Calculated properties

## cesium aluminum chloride (Cs2AlCl5) (space group P4/mmm, No. 123)
PBEsol+D3(BJ) results
mean electron mass: 0.67 m_e

## ZnK2SiTe4 (space group I-42m, No. 121)
N12 results
elastic constant C33: 54.62 GPa
elastic constant C44: 8.03 GPa
highest zone-centre vibration of the computed cell: 357.8 cm⁻¹
Poisson's ratio (Hill average): 0.259
longitudinal speed of sound in a polycrystal: 2.668 km/s
transverse speed of sound in a polycrystal: 1.522 km/s